KLiYF$_{5}$ (P2$_{1}$/c, #14), at a temperature of 300 K; r²SCAN; frequency below which phonons contribute 50% of κ$_{L}$ in 100 nm grains 58 cm-1; frequency below which phonons contribute 90% of κ$_{L}$ in 100 nm grains 194 cm-1